Simulation summary

tetragonal La1 O1 Sb1 Zn1 (No. 129), temperature: 300 by Boltzmann equation in PET-MAD, on a structure that the potential relaxed and DFT didn't → relative coherence contribution to the lattice thermal conductivity at 300 K (BTE, machine-learned potential) 4.08 %, Γ_4ph/Γ_total of heat-carrying modes (300 K, BTE, ML potential) 15.3 %, κ-weighted median phonon MFP (MLIP, BTE, 300 K) 12.8 nm, lattice contribution to the a-axis thermal conductivity at 300 K (MLFF + BTE) 3.79 W m⁻¹ K⁻¹, BTE-calculated LTC along the b axis at 300 K using a machine-learning force field (MLFF) 3.79 W m⁻¹ K⁻¹, lattice contribution to the c-axis thermal conductivity at 300 K from Boltzmann transport theory with a machine learning potential (MLP) 1.30 W m⁻¹ K⁻¹